Simulation summary

1. WPF in P-6m2: DFT-LDA (remark: doubtful: it includes the strain energy of another functional's geometry) ΔE_f -0.51 eV per atom
2. ordered ZnS0.5Te0.5 in R3m, No. 160, -1.6% biaxial strain in the (0001) plane: Stillinger-Weber (force field) lowest ω_opt(Γ) (< 0 if imaginary) 84.45 1/cm
3. Ga2ZnIr2 in I4/mmm, No. 139: AM05 electronic density of states near the Fermi level (within about 0.2 eV) 0.508 states/eV per atom
4. AlZnMn2 in P4/mmm, No. 123, -1.6% uniaxial strain along [001]: PET-OMat-S (machine-learned potential) atomic volume 13.3 Å³/atom